{"formula": "calomel (HgCl)", "xc": "GW (G₀W₀@HSE06)", "theoretical minimum direct band gap [eV]": 5.168}
{"formula": "Ag3Sn2Sb", "sg": "P4/mmm", "case": "on the lattice of Cu3Sn2Sb", "xc": "LDA", "theoretical bandgap [eV]": 0.00}
{"formula": "ZrP2O6F2", "sg": "P-3m1", "xc": "rev-vdW-DF2", "mean atomic volume [Å^3/atom]": 13.8}
{"formula": "Y4CoIrPd", "sg": "P2/m", "xc": "HSE06", "average DOS within approximately ±0.4 eV of the Fermi level [states/eV per atom]": 0.430}
{"formula": "Co4RhNi", "sg": "P-6m2", "xc": "PBEsol", "C44 [GPa]": 99.00, "VRH Poisson's ratio": 0.291, "polycrystalline longitudinal elastic wave velocity vl [km/s]": 6.333, "polycrystalline transverse sound velocity [km/s]": 3.437, "Debye temperature from elastic wave velocities [K]": 511.6}
{"formula": "V2CrB6", "sg": "P6/mmm", "xc": "MACE-MPA-0 (machine-learned potential)", "lowest Γ-point phonon frequency excluding acoustic modes (imaginary reported as negative) [cm^-1]": 213.1}
{"formula": "ordered Hf0.5Ti0.5Rh3In2", "sg": "Amm2", "xc": "r2SCAN", "mean atomic volume [Å^3/atom]": 16.3}
{"formula": "Lu6UO12", "sg": "R-3", "xc": "r2SCAN", "remark": "doubtful", "direction-averaged hole mass mh (harmonic mean) [mₑ]": 2.498}